Calculated properties

Q: What does r2SCAN give for a (210)-oriented surface of GeY (Pnma, No. 62) (outermost layer Ge, subsurface Y)?
A: The isotropic part of the surface stress tensor (positive for tension) is 1.4 N/m.

Task: estimate the r2SCAN result for the (101) surface of LaRh2P2 (P4/nmm) (ending in half a plane of La over RhP).
Answer: isotropic part of the surface stress tensor (positive for tension) 1.6 N/m

Task: estimate the r2SCAN result for the (001) surface of Pd(SeO3)2 (P21/c) (ending in O over Se).
Answer: isotropic part of the surface stress tensor (positive for tension) 1.0 N/m

Task: estimate the r2SCAN result for a (10-10)-oriented surface of CuTe2Y3Zr3 (P-62m, No. 189) (outermost layer Y, subsurface Te).
Answer: isotropic part of the surface stress tensor (positive for tension) 0.3 N/m

Q: What does r2SCAN+rVV10 give for a (101)-oriented surface of Bi3O2Sr6 (I4/mmm, No. 139) (outermost layer Sr, subsurface O)?
A: The isotropic part of the surface stress tensor (positive for tension) is 0.6 N/m.

Q: What does r2SCAN give for the (10-11) surface of NiAs-type CoSe (P63/mmc) (ending in half a plane of Co over Se)?
A: The isotropic part of the surface stress tensor (positive for tension) is 1.4 N/m.

Task: estimate the r2SCAN+rVV10 result for a (011)-oriented surface of I10IrY6 (P-1, No. 2) (outermost layer I, subsurface I (out of YI), I, Y (out of YI), Y and Y).
Answer: isotropic part of the surface stress tensor (positive for tension) 0.0 N/m

Task: estimate the r2SCAN result for a (0001)-oriented surface of H6K2O6Pb (R-3, No. 148) (outermost layer 3 H, subsurface 3 O).
Answer: isotropic part of the surface stress tensor (positive for tension) 0.2 N/m

Task: estimate the r2SCAN result for the (110) surface of NbRhPt4 (Cmmm) (ending in half a plane of Rh over Pt).
Answer: isotropic part of the surface stress tensor (positive for tension) 2.7 N/m

Task: estimate the r2SCAN result for a (001)-oriented surface of Au2IrLa4Pt (P2/m, No. 10) (outermost layer a half layer of Au, subsurface 2 La).
Answer: isotropic part of the surface stress tensor (positive for tension) 0.2 N/m

Task: estimate the r2SCAN result for a (103)-oriented surface of B2Pd13 (P-1, No. 2) (outermost layer B2Pd13, subsurface B2Pd13).
Answer: isotropic part of the surface stress tensor (positive for tension) 2.0 N/m

Q: What does r2SCAN give for a (110)-oriented surface of L12 Pt3Ti (Pm-3m, No. 221) (outermost layer a half layer of TiPt, subsurface 2 Pt)?
A: The isotropic part of the surface stress tensor (positive for tension) is 3.4 N/m.

Task: estimate the r2SCAN result for a (11-20)-oriented surface of B8Nb7Ru6 (P6/m, No. 175) (outermost layer Nb (out of NbB), subsurface Nb, B (out of NbB) and Ru).
Answer: isotropic part of the surface stress tensor (positive for tension) 1.7 N/m

Task: estimate the r2SCAN+rVV10 result for the (011) surface of C2H7N4NaO2 (Pnma) (ending in H over H3N).
Answer: isotropic part of the surface stress tensor (positive for tension) 0.0 N/m

Q: What does r2SCAN+rVV10 give for the (10-1) surface of CaYAuTe3 (P21/m) (ending in Ca over Te)?
A: The isotropic part of the surface stress tensor (positive for tension) is -0.5 N/m.

Task: estimate the r2SCAN+rVV10 result for a (011)-oriented surface of CFNSSn (Pnma, No. 62) (outermost layer S, subsurface C).
Answer: isotropic part of the surface stress tensor (positive for tension) 0.2 N/m